[HSE06] RhRuZrMg [F-43m, no. 216]: mean density of states in a window of roughly ±0.2 eV centred on EF = 0.459 states/eV per atom, ⟨vF⟩ = 6.931 10⁵ m/s
[HSE06] CuTiZr, (110)-oriented film, approximately 9 Å thick, with Li on the outermost Cu sites: computed band gap = 0.00 eV
[HSE06] Y2BaS3 [P-3m1, no. 164], Br_S (next to 3 Ba and 3 Y), x_Br = 16.7%: mean density of states in a window of roughly ±0.4 eV centred on EF = 0.380 states/eV per atom
[r2SCAN] lithium platinate (Li2PtO3) [C2/m, no. 12], (010) face, thickness t = 13.5 Å: workfunction = 5.29 eV
[PBEsol] Pd7Y [Fm-3m, no. 225], Va_Pd^{×} (next to 10 Pd and 2 Y), 32-atom cell, Pd-rich growth conditions: formation enthalpy = 1.35 eV
[HSE06] LiBa5Nb4O15 [R-3m], N substituting for O (site 1 of 3), 1 in 15: substitution energy E_sub = 2.64 eV
[LDA] MgZrZn2 [P4/mmm], (110) surface, 4.4 Å film: mean density of states in a window of roughly ±0.2 eV centred on EF = 0.911 states/eV per atom
[HSE06] HfCo4Zn8 [C2/m], neutral Co-on-Zn antisite (12-fold site), 26-atom cell, from the pure elements (remark: doubtful: it includes the strain energy of another functional's geometry): formation enthalpy = -0.46 eV